Compound, Symmetry, System, Theory, Remark, Result
Mg3Y3IrPt2, P-62m, "(10-10) surface, 12.6 Å film", DFT (LDA), -, density of states within about 0.2 eV of the Fermi level 0.643 states/eV per atom
SrGa5, P6/mmm, -, DFT-HSE06, -, density of states within about 0.2 eV of the Fermi level 0.375 states/eV per atom
(0 1 0) orthorhombic ZrHf2CN2 surface, "Immm, no. 71", 11.4 Å thin film, optB88-vdW, -, density of states within about 0.2 eV of the Fermi level 0.288 states/eV per atom
AlCa2F8, -, "thin film exposing the (100) face, slab thickness of about 13 Å, indexed in the ordered cell, Ca atoms nearest the surface replaced with Ba", DFT-HSE06, "doubtful: the cells may differ in a second way, such as a distortion that only some of them made, so their differences needn't come from the stated change", density of states within about 0.2 eV of the Fermi level 0.488 states/eV per atom
(1 0 0) tetragonal NiCaCN surface, "P4/nmm, no. 129", 6.8 Å thin film, r2SCAN+rVV10, "doubtful: the average over energy may be far from the value at the Fermi level itself, and can even change the other way", density of states within about 0.2 eV of the Fermi level 0.412 states/eV per atom
(11-20) trigonal Al3AgTi2 surface, "P3m1, no. 156", 7.3 Å thin film, DFT-r2SCAN, -, density of states within about 0.2 eV of the Fermi level 0.757 states/eV per atom
(11-20) rhombohedral PtCo surface, "R3m, no. 160", 6.7 Å thin film, DFT-PBEsol, -, density of states within about 0.2 eV of the Fermi level 1.233 states/eV per atom; spin polarisation near the Fermi level -42.25 %; largest spin moment on one atom 2.070 μB
Ag5Al2, R-3m, -, DFT-r2SCAN, -, density of states within about 0.2 eV of the Fermi level 0.256 states/eV per atom
MgTbNi, Cmcm, "(110) surface, 10.4 Å film", DFT-PBEsol, -, density of states within about 0.2 eV of the Fermi level 3.028 states/eV per atom; spin polarisation near the Fermi level -75.37 %; largest spin moment on one atom 5.910 μB
orthorhombic CuSrS2, "Cmcm, no. 63", -, DFT-HSE06, -, density of states within about 0.2 eV of the Fermi level 0.118 states/eV per atom
GaInZn, -, "thin film exposing the (001) face, slab thickness of about 12 Å, indexed in the ordered cell, Ga atoms nearest the surface replaced with Al", OFR2, doubtful, density of states within about 0.2 eV of the Fermi level 0.357 states/eV per atom
(0 1 0) orthorhombic AgSr4 surface, "Fdd2, no. 43", 11.3 Å thin film, EV93, -, density of states within about 0.2 eV of the Fermi level 1.032 states/eV per atom
(1 1 0) tetragonal Pt8Co surface, "I4/mmm, no. 139", 5.8 Å thin film, DFT-PBEsol, -, density of states within about 0.2 eV of the Fermi level 1.534 states/eV per atom; spin polarisation near the Fermi level -14.81 %; largest spin moment on one atom 2.088 μB
Ti2N, P-31m, "(11-20) surface, 10.2 Å film", HISS, -, density of states within about 0.2 eV of the Fermi level 0.406 states/eV per atom
SrLa2Cu6, -, "(10-10) film, about 13 Å thick ({11-20} on the underlying hexagonal axes), with Ag for the outermost Cu", vdW-DF2, -, density of states within about 0.2 eV of the Fermi level 0.746 states/eV per atom
rhombohedral AlPt2Ba2, "R-3m, no. 166", -, DFT (LDA), -, density of states within about 0.2 eV of the Fermi level 0.697 states/eV per atom
Nb3Pd2, I4/mmm, "(101) surface, 11.0 Å film", r2SCAN+SOC, -, density of states within about 0.2 eV of the Fermi level 0.920 states/eV per atom
tetragonal PdCoLaP2, "P4/nmm, no. 129", -, DFT-PBEsol, -, density of states within about 0.2 eV of the Fermi level 0.422 states/eV per atom; shear modulus (Hill average) 81.12 GPa; Young's modulus (Hill average) 207.5 GPa; elastic constant C11 250.9 GPa; elastic constant C12 97.85 GPa; elastic constant C13 112.6 GPa
(1 1 0) tetragonal Al5Ni2Pt2Ru surface, "P4mm, no. 99", 4.2 Å thin film, DFT-HSE06, -, density of states within about 0.2 eV of the Fermi level 0.417 states/eV per atom
Ti3Co2Cu3, P-62m, "(10-10) surface, 5.6 Å film", DFT-HSE06, -, density of states within about 0.2 eV of the Fermi level 0.720 states/eV per atom
Al2IrSc, -, "thin film exposing the (001) face, slab thickness of about 14 Å, surface indexed in the ordered cell", DFT-PBEsol, -, density of states within about 0.2 eV of the Fermi level 0.544 states/eV per atom
(0 0 1) cubic NiSeS surface, "P2_13, no. 198", 8.5 Å thin film, DFT-PBEsol, -, density of states within about 0.2 eV of the Fermi level 0.628 states/eV per atom
(11-20) rhombohedral WNbTa2C3 surface, "R3m, no. 160", 6.2 Å thin film, vdW-DF-cx, -, density of states within about 0.2 eV of the Fermi level 0.600 states/eV per atom
Zr4AuAg, P4/mmm, -, DFT-PBEsol, -, density of states within about 0.2 eV of the Fermi level 0.595 states/eV per atom; shear modulus (Hill average) 43.45 GPa; Young's modulus (Hill average) 116.5 GPa; elastic constant C11 178.5 GPa; elastic constant C12 70.43 GPa; elastic constant C13 113.4 GPa
MnNi5, Cmmm, -, vdW-DF2, -, density of states within about 0.2 eV of the Fermi level 1.179 states/eV per atom; spin polarisation near the Fermi level -18.75 %; largest spin moment on one atom 3.096 μB
(1 1 0) tetragonal Mo3V5 surface, "P4/mmm, no. 123", 10.7 Å thin film, DFT-PBEsol, -, density of states within about 0.2 eV of the Fermi level 0.985 states/eV per atom
(1 1 0) orthorhombic Mo2TaTi surface, "Cmcm, no. 63", 10.3 Å thin film, HSE03, -, density of states within about 0.2 eV of the Fermi level 0.984 states/eV per atom
(1 0 0) tetragonal ZnCuMg4 surface, "I422, no. 97", 9.8 Å thin film, mBEEF, doubtful, density of states within about 0.2 eV of the Fermi level 0.481 states/eV per atom
(1 0 0) tetragonal CuPr2O4 surface, "I4/mmm, no. 139", 5.9 Å thin film, DFT-PBEsol, -, density of states within about 0.2 eV of the Fermi level 1.917 states/eV per atom; spin polarisation near the Fermi level 90.99 %; largest spin moment on one atom 1.682 μB
(0 0 1) tetragonal PtNi surface, "I4_1/amd, no. 141", 7.6 Å thin film, DFT (LDA), -, density of states within about 0.2 eV of the Fermi level 1.766 states/eV per atom; spin polarisation near the Fermi level -31.74 %; largest spin moment on one atom 0.715 μB; magnetocrystalline anisotropy (positive for an easy axis) -1.351 meV/atom; magnetocrystalline anisotropy per area of the film (positive for an easy axis) -12.97 mJ/m²; orbital moment of the most magnetic element 0.019 μB
(10-10) rhombohedral RhRu5 surface, "R32, no. 155", 4.0 Å thin film, vdW-DF-C09, -, density of states within about 0.2 eV of the Fermi level 1.608 states/eV per atom
(10-10) hexagonal Sn2In3RhLa3 surface, "P-62m, no. 189", 13.3 Å thin film, DFT-HSE06, -, density of states within about 0.2 eV of the Fermi level 0.397 states/eV per atom